Simulation summary

| Crystal | Case | Theory | Remark | ΔBE(F 1s) vs. F bonded to Si in SiF4(g) [eV] |
|---|---|---|---|---|
| amorphous HfO2 bearing 6.7 fluorine atoms per square nanometer | F atom (bonded to Si, and to Hf of the surface; one of 3 alike) of intact adsorbed SiF4, adsorbate coverage of 0.84 per nm² | HSE06 ΔSCF on r2SCAN+rVV10 geometries | not checked against measurements; one small patch, and a learned potential made the glass; the surface is metastable, as it has a lower form; a bond of the surface opens | -2.75 |